1. tantalum [Im$\bar{3}$m], Re substituting for Ta at a ⟨100⟩ edge dislocation, slip vector ⟨100⟩ on (011), line sense along ⟨011⟩, one defect per 9.3 Å of dislocation length: PBEsol distance from Re to its nearest atom (in the bulk) 2.78 Å, Löwdin charge of Re (in the bulk) 0.18 e